Calculations on Hf2 S3 Se3 (space group Pm, No. 6) with r2SCAN+rVV10 yield a calculated E_gap of 0.80 eV.
With DFT-r2SCAN, we obtain for Cd3 Se4 Zn1 (space group P-43m, No. 215) a Fröhlich-model mass m* of valence-band holes of 0.73 m0 and a Frohlich mass (electron) of 0.10 m0.
With r2SCAN+rVV10, we obtain for O12 Se2 Tl1 V3 (space group P63, No. 173) a ΔE_f of -1.86 eV atom⁻¹.
With DFT-r2SCAN, we obtain for rorisite (calcium fluorochloride) (space group P4/nmm, No. 129) (T/K = 600) a percentage ratio of third-order to harmonic forces under classical thermal sampling of 23, a 100 × τ_4ph⁻¹/τ_total⁻¹ for heat-carrying modes of 22 and an off-diagonal contribution to lattice thermal conductivity in percent of 19.
With r2SCAN+rVV10, we obtain for La2ZrSe5 (space group Pnma) (at 600 K) a Λ_median of heat-carrying phonons of 7.6 nm, a median group velocity of heat-carrying phonons of 2.1 km/s and a median lifetime of heat-carrying phonons of 3.3 ps.
Calculations on C1 Ca4 N4 (space group Pnma, No. 62) with DFT-HSE06 yield an optical permittivity ε_opt of 4.30, a n of 2.07, a linear birefringence of 0.090, a sub-bandgap reflectance of 0.122 and an electronic contribution to the polarizability of 17.6 Å³ per formula unit.
Calculations on MgRhIr2 (space group Imm2) with DFT-r2SCAN yield a ρ(300 K) of 11.0 μΩ cm.
Calculations on Al4 Mn1 Se8 Zn1 (space group P-4, No. 81) with r2SCAN+rVV10 yield a ΔE_f of -0.98 eV atom⁻¹.
With PBEsol with spin–orbit coupling, we obtain for Au2 Si2 Y1 (space group I4/mmm, No. 139) a Δ_SC of 0.025 meV, a London penetration length of 48 nm, a SC coherence length (ξ) of 4700 nm, a renormalized Sommerfeld coefficient γ_0(1 + λ_ep) of 4.4 mJ/(K² mol of formula units), a N(E_F) for both spins of 0.27 per eV per atom and a plasma frequency of 4.8 eV.
With r2SCAN+rVV10, we obtain for Mo1 S2 Te2 W1 (space group P-6m2, No. 187) (T/K = 600) a median speed of heat-carrying phonons along the highest-κ direction of 2.1 km/s and a median lifetime of heat-carrying phonons along the direction of highest thermal conductivity of 24 ps.
Calculations on Sc2S3 (space group R-3) (at 300 K) with DFT-r2SCAN yield an a-axis phonon thermal conductivity κ_ph of 6.5 W/m·K, a phonon thermal conductivity along b of 6.5 W/m·K and a lattice part of the thermal conductivity along c of 4.3 W/m·K.
With DFT-r2SCAN, we obtain for the 3d core orbital of tin in Ca1 O3 Sn2 (space group Pnma, No. 62) (reference: white tin, in space group 141) an E_B referred to the valence-band maximum (VBM) of 485.21 eV, a shift in binding energy of 0.31 eV, an initial-state contribution to the core-level shift of -1.16 eV and a final-state relaxation component of ΔBE of 1.47 eV.